Computed values

According to PET-MAD-S 1.6 (machine-learned potential), neutral carbon in an interstitial position (C<sub>i</sub>) in tetragonal CuPd<sub>5</sub>Se<sub>8</sub> (I-4m2) (28-atom host supercell, chemical potentials taken from the elemental phases) has an E<sub>form</sub> of 3.44 eV.

At the HSE06 level, a neutral silicon interstitial (Si<sub>i</sub>) in orthorhombic Si<sub>7</sub>C<sub>5</sub>Ge<sub>2</sub> (Imm2) (28-atom host supercell, chemical potentials taken from the elemental phases) (remark: doubtful: it includes the strain energy of another functional's geometry) shows an E<sub>form</sub> of 2.99 eV.

At the PBEsol level, a neutral Ti-on-Nb antisite in HfTi2NbN4 (P4mm) (32-atom cell, from the pure elements) shows an E<sub>form</sub> of -1.45 eV.

At the PET-OMAD-S (machine-learned potential) level, a neutral strontium vacancy (VSr) (13-fold site) in tetragonal InZnSr<sub>4</sub> (P4/mmm) (24-atom host supercell, chemical potentials taken from the elemental phases) shows an E<sub>form</sub> of 1.16 eV.